DFT results

crystal & space group & theory & maximum local moment m$_{max}$ [Bohr magnetons] & J$_{s}$ [T] & spin polarization ratio at the Fermi energy (absolute value) [%] & magnetic energy difference ΔE = E$_{other}$ − E$_{FM}$ (lowest-energy other order) [meV per magnetic atom] \\
\hline
trigonal Sc$_{9}$Al$_{3}$O$_{2}$ & P-3m1 & r2SCAN & 0.24 & 0.17 & 13 & 6 \\